First-principles data

Calculations on AgZn2Zr (space group Fm-3m) with DFT (LDA) yield a density of states N(E) averaged over approximately E_F ± 0.2 eV of 0.430 states/eV per atom, a mean magnitude of the group velocity on the Fermi surface of 5.249 10⁵ m/s, a modulus of rigidity (Hill average) of 53.34 GPa, a Hill-averaged Young's modulus of 142.1 GPa, a stiffness matrix element C11 of 178.5 GPa and a stiffness matrix element C12 of 122.2 GPa.
With r2SCAN-L, we obtain for PtCuAl (space group P-3m1) a density of states N(E) averaged over approximately E_F ± 0.2 eV of 0.305 states/eV per atom.
Calculations on DyIrSi3 (space group I4mm) with DFT-r2SCAN yield a density of states N(E) averaged over approximately E_F ± 0.2 eV of 0.606 states/eV per atom, a spin polarization near E_F of -60.67 % and a largest on-site spin moment of 4.622 μB. Measurements on it find an ordered moment of 8.7 μB (for Dy, average moment, incommensurate modulated structure, 161Dy Mossbauer).
With rev-vdW-DF2, we obtain for HgMg2N2 (space group I4/mmm) a density of states N(E) averaged over approximately E_F ± 0.2 eV of 0.211 states/eV per atom.
Calculations on C2Cr2Nb (space group R-3m) with DFT-HSE06 yield a density of states N(E) averaged over approximately E_F ± 0.2 eV of 0.679 states/eV per atom.
Calculations on CaRhSn (space group P4/nmm) with HSE12s yield a density of states N(E) averaged over approximately E_F ± 0.2 eV of 0.449 states/eV per atom.
With HSE12s, we obtain for PW2 (space group I4/mcm) (in the W2B lattice) a density of states N(E) averaged over approximately E_F ± 0.2 eV of 0.402 states/eV per atom.
Calculations on InMgYZn2 (space group I-4m2) with WC yield a density of states N(E) averaged over approximately E_F ± 0.2 eV of 0.484 states/eV per atom.